Calculated properties

At the HSE06+D3 level, Sb2S3 in R-3m shows a calculated band gap of 0.59 eV. When Sb2S3 (orthorhombic) is measured, the band gap is 1.7 eV (0 K, approximate).

According to DFT-HSE06, walstromite (BaCa$_2$O$_9$Si$_3$) has a calculated least direct gap of 6.51 eV and a calculated band gap with spin-orbit coupling of 6.51 eV.

According to r2SCAN+U, at the ground state's structure, B$_2$Ba$_2$O$_6$Sr in C2/m, No. 12 (site: Ba) has an estimated depth of Eu²⁺'s 5d level below the conduction band of 0.58 eV.

At the HSE06+D3 level, chalcopyrite InLiSe$_2$ (anion: Se) shows an energy of hydrolysis to H2Se of 0.46 eV per H₂O.